PBEsol predicts that ScZnSn(010) [No. 62] (6.4 Å thick film) has a surface energy of 1.1 J/m2.
LDA predicts that the (110) surface of AuInSb [F-43m] (9.4 Å film) (remark: doubtful: it includes the strain energy of another functional's geometry) has a surface energy of 0.6 J/m2.
HSE12s predicts that the (11-20) surface of Zr4SnPN2 [P-6m2] (6.7 Å film) (remark: doubtful: it includes the strain energy of another functional's geometry) has a surface energy of 1.8 J/m2.
HSE06 gives the (311) surface of IrSn2 [Fm-3m] (7.7 Å film) (remark: doubtful: it includes the strain energy of another functional's geometry) a surface energy of 1.3 J/m2.
r2SCAN predicts that Ti2Cr2C3(10-11) [No. 166] (7.6 Å thick film) (remark: doubtful: the reference from which the result counts may be unsound) has a surface energy of 2.7 J/m2.
AM05 predicts that MgVGe(100) [No. 129] (5.7 Å thick film) (remark: doubtful: it includes the strain energy of another functional's geometry) has a surface energy of 1.7 J/m2.
optPBE-vdW predicts that Sc4AgIn2Ga(10-10) [No. 166] (7.0 Å thick film) (remark: doubtful: it includes the strain energy of another functional's geometry) has a surface energy of 1.2 J/m2.
HSE06 gives CsScCdBr6(11-20) [No. 149] (3.5 Å thick film) (remark: doubtful: it includes the strain energy of another functional's geometry) a surface energy of 0.1 J/m2.
r2SCAN gives the (100) surface of Cd5S4Se [I-4] (9.3 Å film) a surface energy of 0.8 J/m2.
PET-OMAD-S (machine-learned potential) predicts that MgCd3S3Se(010) [No. 8] (10.3 Å thick film) has a surface energy of 0.4 J/m2.
r2SCAN gives LaAgCu(001) [No. 12] (11.5 Å thick film) a surface energy of 0.9 J/m2.
PET-MAD-S 1.6 (machine-learned potential) predicts that WP4(001) [No. 15] (5.4 Å thick film) has a surface energy of 1.1 J/m2.
PBEsol predicts that FePt2Ni(100) [No. 119] (9.3 Å thick film) has a surface energy of 2.4 J/m2.
AM05 gives PbCdSTe(11-20) [No. 160] (6.3 Å thick film) (remark: doubtful: it includes the strain energy of another functional's geometry) a surface energy of 0.2 J/m2.
PBEsol gives CsRbLa2O4(11-20) [No. 187] (5.6 Å thick film) a surface energy of 0.7 J/m2.
CHGNet 0.3.0 (machine-learned potential) predicts that LaCo2(11-20) [No. 191] (9.7 Å thick film) has a surface energy of 1.0 J/m2.
PBEsol predicts that SrAgIn2(11-20) [No. 166] (7.0 Å thick film) has a surface energy of 0.7 J/m2.
r2SCAN predicts that the (11-20) surface of InGa4Bi [P6/mmm] (7.1 Å film) (remark: doubtful: it includes the strain energy of another functional's geometry) has a surface energy of 0.3 J/m2.
PBEsol gives BaDy2NiO5(100) [No. 71] (3.7 Å thick film) a surface energy of 1.0 J/m2.
PBEsol predicts that LaFe2PN(100) [No. 63] (5.6 Å thick film) has a surface energy of 2.0 J/m2.
PET-OMat-S (machine-learned potential) gives Ag3ZnIn8(111) [No. 221] (7.5 Å thick film) a surface energy of 0.4 J/m2.
HSE06 predicts that Ga3AlN4(11-20) [No. 160] (7.9 Å thick film) has a surface energy of 2.1 J/m2.
PBEsol+U gives Fe2HfF8(110) [No. 121] (7.0 Å thick film) (remark: doubtful: it includes the strain energy of another functional's geometry) a surface energy of 0.7 J/m2.
r2SCAN gives Ti4GaS8(001) [No. 216] (4.9 Å thick film) a surface energy of 0.4 J/m2.